## trigonal Be3Hg2Te6Zn (P3m1)
PBEsol results
electron effective mass: 0.08 mₑ

## trigonal CdHg2S4Zn (P3m1)
PBEsol results
remark: doubtful: the gap is so narrow that the bands may be inverted
electron effective mass: 0.04 mₑ

## rhombohedral INaSrTe (R3m)
r2SCAN results
electron effective mass: 0.53 mₑ

## WMo2S5Se (P3m1)
vdW-DF2 results
electron effective mass: 0.73 mₑ

## tetragonal CdNa2O4Sn (I-4)
LDA results
electron effective mass: 0.31 mₑ

## rhombohedral Ge3N8Si3 (R-3m)
r²SCAN+rVV10 results
electron effective mass: 0.37 mₑ

## monoclinic Ba3SSe3Sr3Te2 (Cm)
vdW-DF-C09 results
remark: doubtful
electron effective mass: 0.37 mₑ

## monoclinic SeSr6Te5 (C2/m)
r2SCAN results
remark: doubtful
electron effective mass: 0.37 mₑ

## monoclinic Cd3Ga3SSb3Se2 (Cm)
HISS results
electron effective mass: 0.11 mₑ

## tetragonal GeK2MgS4 (I-42m)
HSE06 results
electron effective mass: 0.68 mₑ

## trigonal Cd5HgSTe5 (P3m1)
r2SCAN results
electron effective mass: 0.07 mₑ

## orthorhombic AgBiSe3Sr (Cmcm)
HSE06 results
electron effective mass: 0.28 mₑ

## cubic IrNbSn (F-43m)
LDA results
electron effective mass: 0.21 mₑ

## monoclinic BiF8HgSb (Cm)
r²SCAN+SOC results
electron effective mass: 1.27 mₑ

## orthorhombic Br2Cl2InO4Sc3 (Fmm2)
rVV10 results
electron effective mass: 0.66 mₑ

## trigonal ClFeO6Rb (P312)
r2SCAN results
remark: doubtful
electron effective mass: 5.05 mₑ

## SrNb2O6 (C2/m)
PBEsol results
electron effective mass: 1.09 mₑ

## Cs3Na3P2 (R-3m)
PBEsol+D3 results
electron effective mass: 0.15 mₑ

## cubic LiPdSiY (F-43m)
WC results
electron effective mass: 0.47 mₑ

## rhombohedral Al3LuO6 (R3)
WC results
electron effective mass: 0.39 mₑ

## Ga2AlB2As5 (R3m)
TASK results
electron effective mass: 0.22 mₑ

## monoclinic Cl4PoTe3 (Cm)
optPBE-vdW results
electron effective mass: 0.22 mₑ

## CdHg2ZnTe3S (Cm)
r2SCAN results
remark: doubtful: the gap is so narrow that the bands may be inverted
electron effective mass: 0.04 mₑ

## rhombohedral P2PbTe4 (R-3m)
LAK results
remark: doubtful
electron effective mass: 0.16 mₑ

## orthorhombic CaS2Se2Zn3 (Amm2)
PBEsol results
electron effective mass: 0.15 mₑ

## trigonal CsF6NaPb (P312)
r2SCAN results
electron effective mass: 1.26 mₑ

## cubic Cs2H6IrK (Fm-3m)
LDA results
remark: doubtful
electron effective mass: 0.85 mₑ

## triclinic AsGeSb3SiZn2 (P1)
r2SCAN results
electron effective mass: 0.14 mₑ

## K2CdSiS4 (I-42m)
BEEF-vdW results
electron effective mass: 0.39 mₑ

## K2NaLiS2 (P-4m2)
rMGGAC results
electron effective mass: 0.37 mₑ

## triclinic As4O3S (P1)
rVV10 results
remark: doubtful: the gap is so narrow that the bands may be inverted
electron effective mass: 0.67 mₑ

## monoclinic I6Pb2Sn (C2/m)
LDA (VWN) results
electron effective mass: 0.31 mₑ